Simulation summary

| Formula | Case | Functional | Remark | D_0 [eV] |
|---|---|---|---|---|
| gas-phase dissociation AlH2(iBu) → AlH(iBu) + H | - | PBE0-D3(BJ)//ωB97X-D3(BJ) | not checked against measurements | 3.36 |
| the gas-phase dissociation dmae → (CH3)2NCH2CHO + H | parent molecule: 2-dimethylaminoethoxyl radical | ωB97M-V//ωB97X-D3(BJ) | not checked against measurements | 0.77 |